Simulation summary

Tl2SnF2Cl4 in C2/m, biaxial ε_∥ = +1%, (001) plane by r2SCAN+rVV10 → calculated direct band gap 3.812 eV
CsErO2 in R-3m by r2SCAN-L (remark: doubtful) → harmonic mean of the directional hole effective masses 1.285 m_e
RuPd3 in Pm-3m by MACE-MPA-0 (machine-learned potential) → volume 14.9 Å³ per atom
LiCa2RuO6 in I4/m, +1.6% strain applied along the [110] axis by PBEsol+SOC → magnetization M 0.07 μB/atom
MgTiN2 in R-3m by PBEsol (remark: doubtful: the gap is so narrow that the bands may be inverted) → harmonic mean of the directional hole effective masses 0.379 m_e
Hf2Ti2Mn3Ir in Pmmm by BEEF-vdW → magnetization M 0.13 μB/atom
Pd4Cu3Sn2 in C2/m, +2% equibiaxial strain in (100), other strain components zero by BLYP → density of states N(E) averaged over approximately E_F ± 0.2 eV 0.295 states/eV per atom
beta-Mn2V2O7 in C2/m, biaxial ε_∥ = -2.4%, (001) plane by r2SCAN → wavenumber of the lowest-lying optical phonon at the Brillouin zone centre (negative if imaginary) 105.8 1/cm
Pt5PdZn4 in P4/mmm by r2SCAN → a 2.829 Å, c-axis length 18.01 Å, ρ 15.47 g cm⁻³, mean NN distance 2.667 Å
YAuSn2S4 in P2/m by HSE06 (remark: doubtful: it includes the strain energy of another functional's geometry) → formation energy from the elements -0.74 eV/atom
Fe6N in P-31m by r2SCAN → density of states N(E) averaged over approximately E_F ± 0.2 eV 0.820 states/eV per atom, electron spin polarization in an energy window around E_F -48.42 %, largest atomic spin magnetic moment 2.660 μB
2H-TaSe2 in P63/mmc by LDA → calculated energy band gap 0.00 eV [experiment: band gap 0 eV (2H, a metal, no gap)]
UBiTe in P4/nmm, biaxial ε_∥ = +1%, (001) plane by r2SCAN → volume 31.6 Å³ per atom
RbLaSe2 in R-3m by SCAN → harmonic mean of the directional hole effective masses 0.666 m_e
Pb5S2SeTe2 in I4mm by AK13 → calculated direct band gap 1.512 eV
YNbNi2Sn2 in R3m by LAK → effective mass of electrons 0.56 m_e
AgCNO in Pnnm by PBEsol → formation energy from the elements -0.12 eV/atom
CoAlGe in P4/nmm by vdW-DF2 (remark: doubtful: it includes the strain energy of another functional's geometry) → formation energy from the elements -0.16 eV/atom
ZrPd6Ga in Cmmm, Cmmm site ordering by PBEsol (remark: doubtful: it relaxed to a cell whose proportions differ from the given one's by over 8%) → formation energy from the elements -0.67 eV/atom
orpiment (As2S3), biaxial ε_∥ = +2%, (010) plane by HSE06+D3(BJ) → calculated direct band gap 3.053 eV [experiment: unstrained As2S3 (phase not stated): smallest direct gap 2.9 eV (single crystal, 10 K, strong direct-transition edge, optical absorption)]
Li3N in P6/mmm, biaxial ε_∥ = +1%, (0001) plane by HSE06 → calculated direct band gap 2.201 eV
CaIn4As2 in C2/m by PET-OMat-S (machine-learned potential) → formation energy from the elements -0.27 eV/atom
B7NP6 in I-4m2 by PBEsol → formation energy from the elements -0.37 eV/atom
Zr4MoGa3 in I4/mcm by HSE06 → volume 18.7 Å³ per atom